- HgP₂ (I4₁22): optB88-vdW DOS near E_F (about ±0.2 eV) 0.087 states/eV per atom
- B2 CoFe (Pm-3m): HSE calculated band-gap energy 0.00 eV; vs experiment: CoFe (phase not stated): band gap 0 eV (metallic, no gap)
- Rh2As (Fm-3m): GGA-PBEsol elastic constant C44 59.84 GPa, VRH Poisson's ratio 0.334, v_L (polycrystal) 5.665 km s⁻¹, polycrystalline shear wave velocity 2.831 km s⁻¹, Debye temperature from elastic wave velocities 381.9 K
- SrMgCu₂Ag₂ (P-3m1): r²SCAN (remark: without LO-TO splitting) highest phonon wavenumber at q = 0 (without LO–TO splitting) 210 cm-1